Computed values

Crystal; Symmetry; Theory; Quasiparticle weight at valence top; Quasiparticle weight at conduction bottom
orthorhombic PbReO4Cl; Pmn21; GW (G0W0@r²SCAN); 0.78; 0.79
Cu2CdSiTeSe3; Cm; GW (G0W0@r²SCAN); 0.71; 0.77
Cu2Al2TeSe3; C2; GW (G0W0@r²SCAN); 0.73; 0.80
tetragonal CuGaCl4; P-42c; GW (G0W0@r²SCAN); 0.70; 0.82